Simulation summary

formula	system	functional	remark	base-10 logarithm of the rate constant in s⁻¹ at 200 °C	base-10 logarithm of the rate constant in s⁻¹ at 300 °C	base-10 logarithm of the rate constant in s⁻¹ at 400 °C
outward hopping of atomic nitrogen at Si-terminated tetragonal WSi₂(112)	least tightly bound of 4 adsorbed N per cell (4.8 per nm²), returning to its most stable surface site from its most stable site up to 2.15 Å below, with the others kept on the surface	rev-vdW-DF2 + harmonic transition-state theory	not checked against measurements; the saddle leads to a state with a displaced host atom	11.0	11.3	11.5
near-surface diffusion of atomic O into the Ru(101̄0) slab	4.3 at./nm² of adsorbed O (3 per simulation cell), surface-to-subsurface migration of the weakest-bound atom between its most stable sites, final depth up to 2.15 Å, others as surface spectators	BEEF-vdW + harmonic transition-state theory on rescaled rev-vdW-DF2 geometries and vibrations	not checked against measurements; rough, as the saddle is mainly a motion of other atoms; the saddle leads to a state with another adatom moved	-21.2	-15.1	-10.9